Calculated properties

SrPa₂O₆ [Immm, orthorhombic] was studied in an optimally tuned hybrid (PBE-based, with a spin-orbit correction), where its offset of the lowest direct gap above the band gap, calculated with the optimally tuned hybrid equals 0.06 eV.
Within an optimally tuned hybrid (PBE-based, with a spin-orbit correction), double perovskite Sr₂CaTeO₆ is found to have an offset of the lowest direct gap above the band gap, calculated with the optimally tuned hybrid of 0.09 eV.
NaBiTi₂O₆ [R3, rhombohedral] was studied in an optimally tuned hybrid (PBE-based, with a spin-orbit correction), where its offset of the lowest direct gap above the band gap, calculated with the optimally tuned hybrid equals 0.08 eV.
Within an optimally tuned hybrid (PBE-based, with a spin-orbit correction), K₂MoO₄ [Fd3̄m, cubic] is found to have an offset of the lowest direct gap above the band gap, calculated with the optimally tuned hybrid of 0.04 eV.
Within an optimally tuned hybrid (PBE-based, with a spin-orbit correction), RbLi4F5 [I41/amd] is found to have an offset of the lowest direct gap above the band gap, calculated with the optimally tuned hybrid of 0.15 eV.
ThNF [R3̄m, rhombohedral] was studied in an optimally tuned hybrid (PBE-based, with a spin-orbit correction), where its offset of the lowest direct gap above the band gap, calculated with the optimally tuned hybrid equals 0.00 eV.
Within an optimally tuned hybrid (PBE-based, with a spin-orbit correction), RbBF4 [P4/n] is found to have an offset of the lowest direct gap above the band gap, calculated with the optimally tuned hybrid of 0.15 eV.
ilmenite-type AgSbO₃ was studied in an optimally tuned hybrid (PBE-based, with a spin-orbit correction), where its offset of the lowest direct gap above the band gap, calculated with the optimally tuned hybrid equals 0.02 eV.
Within an optimally tuned hybrid (PBE-based, with a spin-orbit correction), LuOBr [Pmmn, orthorhombic] is found to have an offset of the lowest direct gap above the band gap, calculated with the optimally tuned hybrid of 0.01 eV.
K₄MoO₄(SO₄) [F222, orthorhombic] was studied in an optimally tuned hybrid (PBE-based, with a spin-orbit correction), where its offset of the lowest direct gap above the band gap, calculated with the optimally tuned hybrid equals 0.04 eV.
Within an optimally tuned hybrid (PBE-based, with a spin-orbit correction), RbInS₂ [I4/mcm, tetragonal] is found to have an offset of the lowest direct gap above the band gap, calculated with the optimally tuned hybrid of 0.00 eV.
Li7Ge2O6F3 [Cmc21] was studied in an optimally tuned hybrid (PBE-based, with a spin-orbit correction), where its offset of the lowest direct gap above the band gap, calculated with the optimally tuned hybrid equals 0.07 eV.
Within an optimally tuned hybrid (PBE-based, with a spin-orbit correction), BaBe₂(BO₃)₂ [Fddd, orthorhombic] is found to have an offset of the lowest direct gap above the band gap, calculated with the optimally tuned hybrid of 0.15 eV.
KAgSe [P4/nmm, tetragonal] was studied in an optimally tuned hybrid (PBE-based, with a spin-orbit correction), where its offset of the lowest direct gap above the band gap, calculated with the optimally tuned hybrid equals 0.00 eV.
TlLuS2 [R-3m] was studied in an optimally tuned hybrid (PBE-based, with a spin-orbit correction), where its offset of the lowest direct gap above the band gap, calculated with the optimally tuned hybrid equals 1.54 eV.
CdS2O7 [P21] was studied in an optimally tuned hybrid (PBE-based, with a spin-orbit correction), where its offset of the lowest direct gap above the band gap, calculated with the optimally tuned hybrid equals 0.05 eV.
Within an optimally tuned hybrid (PBE-based, with a spin-orbit correction), TlBi₂O₄Br [P4/mmm, tetragonal] is found to have an offset of the lowest direct gap above the band gap, calculated with the optimally tuned hybrid of 0.78 eV.
Ra₂MgF₆ [I4/mmm, tetragonal] was studied in an optimally tuned hybrid (PBE-based, with a spin-orbit correction), where its offset of the lowest direct gap above the band gap, calculated with the optimally tuned hybrid equals 0.00 eV.
Within an optimally tuned hybrid (PBE-based, with a spin-orbit correction), Tl₂BrCl [Fm3̄m, cubic] is found to have an offset of the lowest direct gap above the band gap, calculated with the optimally tuned hybrid of 0.39 eV.
Li₂Ba₂TeO₆ [R3̄m, rhombohedral] was studied in an optimally tuned hybrid (PBE-based, with a spin-orbit correction), where its offset of the lowest direct gap above the band gap, calculated with the optimally tuned hybrid equals 0.00 eV.
Within an optimally tuned hybrid (PBE-based, with a spin-orbit correction), Na₂CuAlP₂ [Ibam, orthorhombic] is found to have an offset of the lowest direct gap above the band gap, calculated with the optimally tuned hybrid of 0.19 eV.
Tl₂GeS₃ [P1̄, triclinic] was studied in an optimally tuned hybrid (PBE-based, with a spin-orbit correction), where its offset of the lowest direct gap above the band gap, calculated with the optimally tuned hybrid equals 0.18 eV.
Li₂ZnB₂O₅ [P2₁, monoclinic] was studied in an optimally tuned hybrid (PBE-based, with a spin-orbit correction), where its offset of the lowest direct gap above the band gap, calculated with the optimally tuned hybrid equals 0.05 eV.
chalcopyrite AgAlS₂ was studied in an optimally tuned hybrid (PBE-based, with a spin-orbit correction), where its offset of the lowest direct gap above the band gap, calculated with the optimally tuned hybrid equals 0.00 eV.